| Compound | Case | Method | Remark | E_seg vs. substitutional solute in bulk Ag (E_seg < 0: segregation favored) [eV] |
|---|---|---|---|---|
| Te segregated at the Σ5 (310)[001] symmetric tilt grain boundary in fcc Ag | X_Ag substitutional at the GB, distance to GB plane 2.4 Å, one X atom per 1.07 nm² | r²SCAN | this method missed its lab check | -0.27 |